DFT results

TiSi₅C₆ in P3m1 | PBE | C33: 468.9 GPa | C44: 39.79 GPa
ordered Cd₀.₅Zn₀.₅S in R3m | PBE | C33: 110.8 GPa | C44: 19.76 GPa | Poisson's ratio νH in the Hill approximation: 0.331 | longitudinal wave speed cL in a polycrystal: 4.548 km s⁻¹ | aggregate shear-wave velocity VS: 2.285 km s⁻¹ | Debye temperature from elastic constants: 267.5 K
ordered MoSe₀.₅Te₁.₅ in P3m1 | PBE+D3(BJ) | C33: 68.40 GPa | C44: 27.55 GPa | Poisson's ratio νH in the Hill approximation: 0.187
ZrSSe in P3m1 | rev-vdW-DF2 | C33: 41.18 GPa | C44: 11.46 GPa
ordered Sc₀.₆In₀.₄N in I4/mmm | PBE | C33: 292.7 GPa | C44: 135.1 GPa | Poisson's ratio νH in the Hill approximation: 0.230 | longitudinal wave speed cL in a polycrystal: 7.560 km s⁻¹ | aggregate shear-wave velocity VS: 4.476 km s⁻¹ | Debye temperature from elastic constants: 642.6 K
HgGa₂S₄ in I4̄, fixed HgGa₂Se₄ cell | PBE | C33: 43.28 GPa | C44: 24.62 GPa | Poisson's ratio νH in the Hill approximation: 0.171 | longitudinal wave speed cL in a polycrystal: 3.410 km s⁻¹ | aggregate shear-wave velocity VS: 2.148 km s⁻¹ | Debye temperature from elastic constants: 234.2 K
TiSiC₂ in P6₃mc | PBE | C33: 353.9 GPa | C44: 39.44 GPa | Poisson's ratio νH in the Hill approximation: 0.314 | longitudinal wave speed cL in a polycrystal: 8.930 km s⁻¹ | aggregate shear-wave velocity VS: 4.648 km s⁻¹ | Debye temperature from elastic constants: 679.5 K
ordered Ga₀.₅Al₀.₅P in P3m1 | PBEsol | C33: 180.4 GPa | C44: 38.47 GPa | Poisson's ratio νH in the Hill approximation: 0.265 | empirical Vickers hardness estimate: 7.209 GPa | longitudinal wave speed cL in a polycrystal: 6.781 km s⁻¹ | aggregate shear-wave velocity VS: 3.836 km s⁻¹